First-principles data

F-43m InAs (110) on top of F-43m CdSe (110)
functional: r2SCAN+rVV10 with dielectric-dependent hybrid r2SCAN band edges
valence band offset ΔEv (positive if lower in the substrate): 1.02 eV